First-principles data

Formula & Symmetry & Case & Theory & EA [eV] \\
\hline
Co$_{2}$NbScSb$_{2}$ & R3m & (11$\bar{2}$0) face, 4.2 Å film & DFT-PBE & 3.60 \\
GaInPAs & R3m & (11$\bar{2}$0) face, 4.1 Å film & DFT (LDA) & 3.78 \\